Compound & Space group & Method & Enthalpy of formation [eV atom⁻¹] \\
\hline
Rh₄La₄O₁₁ & Pm, no. 6 & r2SCAN & -2.33 \\
UAg₂Br₆ & R3̄, no. 148 & r²SCAN+U & -1.10 \\
Au₅Cs₆I & C2/m, no. 12 & r2SCAN & -0.54 \\
CeCl₂F₂ & Cmmm, no. 65 & r²SCAN+rVV10 & -3.09 \\
AlZn₂Rh & I4/mmm, no. 139 & r2SCAN & -0.53 \\
Bi₂PtLa & P4/nmm, no. 129 & r²SCAN+rVV10 & -0.79 \\
ZrCuCsSe₃ & Cmcm, no. 63 & r²SCAN+rVV10 & -1.35 \\
CrCo₃La₄O₁₂ & P1̄, no. 2 & r²SCAN+U & -2.71 \\
Ga₃Pt₄MnY₂ & P4̄m2, no. 115 & r2SCAN & -1.00 \\
Zn₉Cu₃Ba & C2/m, no. 12 & r2SCAN & -0.09 \\
SrPd3Ag9 & C2/m & r2SCAN & -0.16 \\
GaSbO4 & P21/c & r2SCAN & -1.79 \\
Al₉Mn₂Ca & P6/mmm, no. 191 & r2SCAN & -0.16 \\
PtV₂N & P6₃/mmc, no. 194 & r2SCAN & -0.94 \\
RhSrRbO₃ & C2/m, no. 12 & r2SCAN & -1.77 \\
Zn₂Ni₅V & I4/mmm, no. 139 & r2SCAN & -0.23 \\